First-principles data

## Si2N2O (amorphous), reaction Si-N + NH3 → Si-NH2 + H-N of one molecule with one Si-N bond, at one 1.76 Å bond picked for a low transition state, with the attacked Si bonded to 2 O and 2 N, and the leaving N to 3 Si at angles of 116° and 130° to the bond
r2SCAN on r2SCAN+rVV10 geometries results
remark: barely checked against measurements; a learned potential made the glass; probably about 0.2 eV too low, to judge by coupled cluster on molecules
transition-state energy (relative to the free gas and the empty glass): 0.70 eV
activation barrier (from the molecule's lowest state beside the bond): 0.56 eV

## AuAl2 intermetallic (space group #225), N interstitial, most stable site, N taken from NH3 with release of H2
r2SCAN+rVV10 on rescaled r2SCAN geometries results
remark: not checked against measurements
solution energy (without zero-point energy): 2.26 eV
solution energy (with zero-point energy from r2SCAN): 1.82 eV

## wurtzite ZnO, Pd incorporated on the Zn sublattice, net spin 2 μB at charge 0 and 1 μB at charge -1
DD-r2SCAN + one-dimensional multiphonon theory with HSE06 coupling results
remark: such values missed their lab check badly, and real capture can be far faster
direct multiphonon capture cross-section at 300 K (electron capture at charge 0): 2.7e-16 cm²

## Ge–H bond-breaking reaction between the OH⁻ anion and the Ge model cluster Ge(GeH3)(OH)2-H with water as solvent, 3 further explicit waters, etchant at 1 mol/L, associative path
ωB97M-V/C-PCM//B3LYP-D4 results
remark: this method missed its lab check
Gibbs energy of the reactant complex relative to the separated reactants (25 °C): 6.3 kJ/mol
Gibbs energy of the first transition state relative to the separated reactants (Ge-O forms, 25 °C): 28.3 kJ/mol
Gibbs energy of the first intermediate relative to the separated reactants (adduct, 25 °C): 12.1 kJ/mol
Gibbs energy of the second transition state relative to the separated reactants (Ge-H breaks, 25 °C): 83.2 kJ/mol
Gibbs energy of the second intermediate relative to the separated reactants (with the bond broken and a new group on the center, 25 °C): 71.1 kJ/mol
Gibbs energy of the third transition state relative to the separated reactants (2 H transfers, 25 °C): 83.3 kJ/mol

## Si(001)-(2×1) with all other surface sites capped by H, reaction Si3H8(g) → Si2H5* + SiH3* (dissociative adsorption; Si2H5 goes to the Si atom and SiH3 to the Ge atom) at neighbouring atoms of two dimers in one row (bare Si and bare Ge), 2.36 nm² cell
RPBE//r2SCAN+rVV10 results
remark: r2SCAN+rVV10 missed its lab check on barriers; a lower path may exist
activation barrier (from the adsorbed state): 0.41 eV
transition-state energy (relative to the separated reactants): 0.47 eV
reverse barrier: 2.04 eV
overall barrier (largest rise from any state to a later one): 0.47 eV

## CHCHCHCHC* + O* → CCHCHCHC* + OH* on Ru(0001)
harmonic transition-state theory on r2SCAN+rVV10//rev-vdW-DF2 results
remark: the same calculation in rev-vdW-DF2 missed its lab check on barriers
log10 of the forward rate constant in s⁻¹ (200 °C, per site at unit coverages): -2.0
log10 of the forward rate constant in s⁻¹ (300 °C, per site at unit coverages): 0.7
log10 of the forward rate constant in s⁻¹ (400 °C, per site at unit coverages): 2.6
log10 of the backward rate constant in s⁻¹ (300 °C, per site at unit coverages): 3.5

## a-In–Ga–Zn–O with cation ratio In:Ga:Zn = 2:2:1, O atom (bonded to 2 In and 2 Ga at 1.89 to 2.39 Å), defect-free, quenched sample 2
r2SCAN with semicore states results
remark: such values missed their lab check; a learned potential made the glass
quadrupole coupling C_Q of ¹⁷O: 2.80 MHz

## the reaction NbCp(CO)4* → Nb(cyclo[CCHCHCHCH])(CO)4* + H* on Si-terminated NbSi2(10-12) precovered with 15.6 Nb per nm², 2.05 nm² cell
rev-vdW-DF2 results
remark: this method missed its lab check on clean surfaces' barriers; the barrier may be too high, as the path starts above the reactants' lowest state
energy of the transition state relative to the gas-phase reactant: -6.98 eV

## the gas-phase dissociation nacnac → CH3NCCHC(CH3)NCH3 + CH3, parent molecule: the neutral radical of the N,N'-dimethyl-2,4-pentanediiminato ligand
PBE0-D3(BJ)//ωB97X-D3(BJ) results
remark: not checked against measurements
bond dissociation energy at 0 K: 1.79 eV

## gaseous MoO, name: molybdenum monoxide
B2GP-PLYP-D3(BJ)//ωB97X-D3(BJ) results
remark: not checked against measurements; spin-contaminated
vertical ionization energy: 7.60 eV

## clean (110) surface of tungsten, thiophene adsorbed, 1.13 nm² cell
r2SCAN+rVV10 results
change in the cell's dipole moment on adsorption (positive if its positive end points outward): 0.48 e Å
change in work function on adsorption: -0.78 eV
zero-point correction to the adsorption energy: -0.03 eV
harmonic entropy of adsorption (250 °C, 1 bar): -191 J/(mol K)

## amorphous InZnO_x (In/Zn = 1/1), O atom (bonded to 3 In and 1 Zn; 3.54 Å from the defect) at interstitial H (charge +1; as a hydroxyl; nearest metals Zn at 2.4 Å, Zn at 2.6 Å, In at 2.6 Å, In at 2.8 Å and In at 3.0 Å)
HSE06 on r2SCAN geometries results
remark: such values missed their lab check; a learned potential made the glass
quadrupole coupling C_Q of ¹⁷O: -1.89 MHz

## substitutional Mn atom in the topmost atomic layer of the stepped Mo(321) surface
rev-vdW-DF2 results
remark: this method missed its lab check on pure metals; reference state: its moment differs between functionals, so its structure may too
segregation energy (from the like site 4.0 Å deep, negative if this site is favored): -0.61 eV

## amorphous HfO2 with 6.7 OH per nm², reaction HfCl4 → HfCl3* + Cl* at a full inhibitor layer of butanethiol (bound by BuSH + OH* → C4H9S* + H2O; 3.3 per nm²), 1.19 nm² cell
rev-vdW-DF2//r2SCAN+rVV10 results
remark: not checked against measurements; an unconfirmed saddle; one patch of a glass that a learned potential made
transition-state energy (relative to the separated reactants): -0.59 eV
activation barrier (from the adsorbed state): 0.64 eV
shift of the transition-state energy by the inhibitor (inhibited less uninhibited surface, each at its best site): 1.17 eV

## gaseous Ir(OMe), name: methoxoiridium
binary-encounter-Bethe (BEB) theory on Hartree-Fock orbitals with an ωB97M-V threshold results
remark: not checked against measurements; its ionization threshold is unsure; Hartree-Fock's electronic state may differ from DFT's
total electron-impact ionization cross section at 70 eV: 10.9 Å²
total electron-impact ionization cross section at 100 eV: 10.7 Å²
total electron-impact ionization cross section at 200 eV: 8.66 Å²
total electron-impact ionization cross section at 500 eV: 5.21 Å²
total electron-impact ionization cross section at 1000 eV: 3.19 Å²

## amorphous In-Ga-Zn oxide (In:Ga:Zn = 1:3:2), Zn atom (bonded to 3 O and 1 H; to 4 O without the defect; 1.67 Å from the defect) at interstitial H (charge -1; as H on metal; nearest metals Zn at 1.7 Å, Zn at 1.7 Å, Ga at 2.8 Å, Ga at 3.0 Å and Ga at 3.4 Å)
r²SCAN results
remark: such values missed their lab check; a learned potential made the glass; usually not the lowest form at this charge
quadrupole coupling C_Q of ⁶⁷Zn: -21.9 MHz
field-gradient asymmetry η: 0.75